Relaxed structures from a DFT study of Mg on Si's site next to interstitial C in SiC (P63mc); 4H polytype, on the quasi-cubic site of Si

They can include metastable forms, forms that only their symmetry keeps from distorting, and reference structures, such as a clean host or a free molecule. Many lattices were held, and may come from another functional. Learned potentials proposed many of the starting structures, and made any amorphous part.

A supercell with the defect (81 C, 1 Mg and 79 Si atoms, charge +1, net moment 1 μB), relaxed in HSE06:
161
Lattice="-6.1558 10.6622 0 7.6948 -2.6655 -10.0772 -12.3116 -5.3311 0" pbc="T T T"
Si 1.53 -2.659 -10.074
Si -1.511 -2.609 -10.075
Si 3.08 -0.001 -10.073
Si -4.561 2.657 -10.073
Si -1.531 2.652 -10.072
Si 1.544 2.674 -10.073
Si -3.101 5.311 -10.067
Si -6.126 -5.361 -10.044
Si 4.538 -2.722 -10.031
Si -9.242 0.043 -10.044
Si -0.087 5.288 -10.031
C 0.853 7.601 -9.655
C -10.881 2.604 -8.294
C -6.164 -5.333 -8.184
C -3.076 -5.34 -8.221
C -7.694 -2.664 -8.193
C -4.62 -2.67 -8.194
C -1.542 -2.654 -8.18
C 1.522 -2.665 -8.181
C 4.563 -2.687 -8.156
C -9.239 -0.004 -8.183
C -6.16 0 -8.194
C -3.079 -0.005 -8.182
C 0 0.005 -8.182
C 3.075 -0.002 -8.185
C -7.704 2.675 -8.221
C -4.614 2.658 -8.181
C -1.547 2.651 -8.177
C 1.536 2.667 -8.185
C -6.159 5.334 -8.194
C -3.094 5.321 -8.171
C -0.044 5.295 -8.155
Si -4.631 -6.236 -7.617
Si -6.157 -3.552 -7.561
Si -3.082 -3.558 -7.568
Si -0.013 -3.554 -7.556
Si -7.693 -0.889 -7.56
Si -4.62 -0.892 -7.562
Si 1.532 -0.889 -7.555
Si 4.607 -0.901 -7.563
Si -9.256 1.776 -7.616
Si -6.165 1.777 -7.567
Si -0.004 1.775 -7.552
Si 3.08 1.779 -7.568
Si -7.697 4.444 -7.574
Si -4.632 4.434 -7.552
Si 1.524 4.443 -7.562
Si -1.539 -0.884 -7.546
Si -3.085 1.765 -7.547
Si -1.571 4.413 -7.528
Si -3.12 7.095 -7.53
Si -0.082 7.061 -7.521
C -7.677 -6.233 -5.686
C -6.155 -3.557 -5.669
C -3.081 -3.556 -5.669
C -9.227 -3.548 -5.679
C -10.775 -0.863 -5.685
C -7.695 -0.884 -5.668
C -4.618 -0.891 -5.662
C 1.546 -0.886 -5.654
C -9.249 1.796 -5.711
C -6.163 1.778 -5.67
C 0.005 1.785 -5.651
C -10.767 4.423 -5.711
C -7.692 4.447 -5.678
C -4.625 4.439 -5.655
C -6.162 7.111 -5.655
C -1.528 -0.88 -5.638
C -12.331 1.767 -5.644
C -3.081 1.77 -5.648
C -1.553 4.429 -5.631
C -3.098 7.104 -5.633
Si -9.197 -5.336 -5.088
Si -6.14 -5.339 -5.063
Si -10.759 -2.628 -5.088
Si -9.232 0.021 -5.063
Si -10.779 2.664 -5.052
Si -7.701 2.675 -5.06
Si -9.231 5.324 -5.06
Si -7.689 -2.66 -5.045
Si -4.618 -2.669 -5.044
Si -1.544 -2.666 -5.042
Si -6.156 0.004 -5.043
Si -3.081 -0.004 -5.036
Si 0.021 0.014 -5.031
Si -4.624 2.664 -5.037
Si -1.543 2.652 -5.022
Si -6.159 5.332 -5.039
Si -3.092 5.324 -5.02
Si -0.006 5.324 -5.03
Si -4.632 8.003 -5.025
Si -1.55 7.996 -5.031
C -9.133 -5.346 -3.226
C -7.682 -2.657 -3.154
C -4.618 -2.671 -3.154
C -10.736 -2.569 -3.226
C -9.216 0.039 -3.172
C -6.151 0.005 -3.152
C -10.769 2.667 -3.162
C -7.689 2.679 -3.165
C -12.274 5.324 -3.172
C -9.225 5.328 -3.165
C -12.31 -0.001 -3.144
C -3.084 -0.015 -3.133
C 0.063 0.037 -3.108
C -1.537 2.644 -3.109
C -13.852 2.666 -3.144
C -4.614 2.664 -3.144
C -6.152 5.339 -3.147
C -3.081 5.329 -3.131
C -7.709 7.997 -3.137
C -4.633 8.011 -3.112
Si -10.494 -4.28 -2.656
Si -7.627 -4.436 -2.526
Si -12.296 -1.774 -2.521
Si -6.147 -1.77 -2.52
Si -3.1 -1.792 -2.506
Si -9.195 -1.719 -2.526
Si -13.847 0.89 -2.516
Si -10.764 0.896 -2.525
Si -7.683 0.913 -2.526
Si -4.625 0.892 -2.512
Si -1.569 0.864 -2.525
Si -15.379 3.568 -2.522
Si -12.301 3.555 -2.524
Si -9.229 3.555 -2.527
Si -6.152 3.562 -2.522
Si -3.079 3.551 -2.506
Si -10.753 6.213 -2.524
Si -7.695 6.208 -2.518
Si -4.618 6.222 -2.507
Si -6.191 8.87 -2.526
Mg 0.388 0.222 -1.029
C -10.297 -4.167 -0.834
C -12.289 -1.801 -0.629
C -6.143 -1.764 -0.623
C -9.169 -1.669 -0.631
C -13.847 0.89 -0.624
C -10.768 0.893 -0.627
C -7.672 0.929 -0.627
C -4.623 0.891 -0.617
C -3.056 3.527 -0.614
C -15.397 3.588 -0.629
C -12.304 3.552 -0.626
C -9.228 3.552 -0.626
C -6.14 3.571 -0.623
C -13.727 6.227 -0.631
C -10.736 6.211 -0.623
C -7.691 6.21 -0.62
C -4.625 6.256 -0.615
C -9.273 8.86 -0.613
C -1.531 0.734 -0.457
C -6.285 8.968 -0.457
Si -7.675 -2.65 -0.014
Si -10.675 -2.596 -0.036
Si -15.382 0.004 0
Si -12.306 -0.004 -0.006
Si -13.851 2.67 -0.006
Si -10.771 2.663 -0.001
Si -7.681 2.686 0
Si -15.281 5.384 -0.037
